Within BEEF-vdW, MgAg2SiS4 in I-4 is found to have a mean electron effective mass of 0.24 electron masses.
Sc2Ru3In in Cmmm was studied in HSE06, where its bulk modulus equals 165 GPa.
Within PBEsol0, Cs2SrZn2S4 in C2/m is found to have a calculated band gap of 3.98 eV.
LiCuGa2Se4 in I-4 ([110] axis strained uniaxially by -0.75%) was studied in r2SCAN, where its energy relative to the unstrained cell equals 0.261 meV/atom and its uniaxial stress, positive in tension equals -0.505 GPa.
When Au (Fm-3m) is measured, the resistivity is 2.3 μΩ cm (bonding wire) and the electron–phonon coupling constant is 0.13 (femtosecond pump-probe reflectivity). hcp Au (hcp (A3) input geometry) was studied in PBEsol (remark: doubtful: two programs disagree under PBEsol), where its resistivity from phonons at 300 K (in the basal plane) equals 2.815 μΩ cm and its electron-phonon coupling constant λ equals 0.206.
Within r2SCAN, CaY2Pt2Au in I4mm is found to have a formation energy of -1.10 eV per atom.
Within HSE06, Al3As2Sb in I-4m2 (external pressure of 2 GPa) is found to have a volume of 24.2 Å³ per atom.
Within GFN1-xTB (tight binding), ordered Sn0.25Si0.375Ge0.375 in Cm is found to have a shear modulus (Hill average) of 28.52 GPa, a Young's modulus (Hill average) of 75.14 GPa, a highest zone-centre vibration of the computed cell of 362.9 cm⁻¹, an energy of mixing from SnSi3 and SnGe3 in the Imm2 structure of -65.08 meV/atom, a Poisson's ratio (Hill average) of 0.317 and a Vickers hardness (empirical estimate) of 4.307 GPa.
In2B5N6P in R3m (fixed Ga2B5N6P cell) was studied in PET-MAD-S 1.6 (machine-learned potential), where its lowest optical phonon at the zone centre (negative if imaginary) equals -29.14 cm⁻¹.
Within PBEsol, LaTlO3 in P6_3/mmc (remark: without LO-TO splitting) is found to have a highest zone-center phonon frequency of 571 cm⁻¹.
Within TM, Sc3MnPb2 in P-3m1 is found to have a density of states within about 0.4 eV of the Fermi level of 0.916 states/eV per atom, a spin polarisation near the Fermi level of -43.62 % and a largest spin moment on one atom of 3.402 μB.
Within MS2, LaPdGe2Si in I4mm ((100) biaxial strain, ε = +1%) is found to have a density of states within about 0.2 eV of the Fermi level of 0.256 states/eV per atom.
CsZnGaF6 in P312 (on the lattice of CsZnAlF6) was studied in r2SCAN, where its calculated band gap equals 5.82 eV.
Within PET-OMAD-S+D3(BJ) (machine-learned potential), Ba6ZrSe2S6 in Fm-3m is found to have a volume of 32.0 Å³ per atom.
NbNi2 in Cmcm was studied in PBEsol (remark: without LO-TO splitting), where its highest zone-center phonon frequency equals 245 cm⁻¹.
Within r2SCAN, MgCd3Zn2Se6 in P3m1 ((11-20) biaxial strain, ε = +0.8%) (remark: without LO-TO splitting) is found to have a highest zone-center phonon frequency of 308 cm⁻¹.
Within MS-PBEl, CrAu4 in C2/m ((001) biaxial strain, ε = +4.5%) is found to have a volume of 17.2 Å³ per atom.
Sn6S3Te2Se in Cm was studied in PET-MAD-S 1.6 (machine-learned potential), where its shear modulus (Hill average) equals 15.65 GPa, its Young's modulus (Hill average) equals 39.39 GPa, its highest zone-centre vibration of the computed cell equals 182.9 cm⁻¹, its energy of mixing from Sn2STe and Sn2SSe in the Cm structure equals 3.949 meV/atom, its Poisson's ratio (Hill average) equals 0.258 and its longitudinal speed of sound in a polycrystal equals 2.947 km/s.
Li8SF6 in R-3 was studied in PBEsol, where its bulk modulus equals 46 GPa.
MgNa2SiSe4 in I-42m (on the lattice of MgAg2SiSe4) was studied in PET-OMAD-S (machine-learned potential), where its lowest optical phonon at the zone centre (negative if imaginary) equals 19.78 cm⁻¹.
Within HSE06, La2Rh in R-3m (-1.6% biaxial strain in the (0001) plane) (remark: without LO-TO splitting) is found to have a highest zone-center phonon frequency of 129 cm⁻¹.
antiperovskite Lu3AlC was studied in HSE06, where its calculated band gap equals 0.00 eV.
In experiments on BPO4 (I-4), the linear thermal expansion coefficient is 2.1 10⁻⁶/K (low-cristobalite type, along c, 298 to 1173 K, powder XRD). cristobalite-like BPO4 was studied in PBEsol (remark: doubtful: two programs disagree under PBEsol), where its thermal expansion coefficient along the c axis at 300 K equals -2.653 10⁻⁶/K.
Within PBEsol, ScSn in Cmcm (remark: without LO-TO splitting) is found to have a highest zone-center phonon frequency of 231 cm⁻¹.
Within MACE-MPA-0 (machine-learned potential), ordered LiBaP0.5As0.5 in P-6m2 is found to have a shear modulus (Hill average) of 25.39 GPa, a Young's modulus (Hill average) of 63.92 GPa, an elastic constant C11 of 86.37 GPa, an elastic constant C12 of 32.34 GPa, an elastic constant C13 of 27.39 GPa and an elastic constant C33 of 58.77 GPa.
InAl2P2Sb in Cm was studied in r2SCAN (remark: without LO-TO splitting), where its highest zone-center phonon frequency equals 435 cm⁻¹.
Within PBEsol+SOC, Fe2P2O7 in C2/m is found to have a largest spin moment on one atom of 3.599 μB and a largest orbital moment on one atom, in size of 0.034 μB.
Within PBEsol, AgCu8 in I4/mmm ((001) biaxial strain, ε = +0.8%) is found to have a lowest optical phonon at the zone centre (negative if imaginary) of 64.17 cm⁻¹.
GaTaO4 in Cmmm was studied in HSE06 (remark: without LO-TO splitting), where its highest zone-center phonon frequency equals 847 cm⁻¹.
In experiments on HgO (Pnma), the band gap is 2.2 eV. Within HISS, HgO in I4/m is found to have a calculated band gap of 2.57 eV.
Within PBEsol, Ca4PbTeSe4 in I4/m is found to have a bulk modulus of 50 GPa.
In experiments on unstrained Cu2HgGeS4 (high-temperature orthorhombic, Pmn21), the band gap is 1.6 eV. stannite Cu2HgGeS4 (shear strain of +1.12% between the [001] and [110] directions) was studied in HSE06, where its calculated smallest direct gap equals 1.120 eV.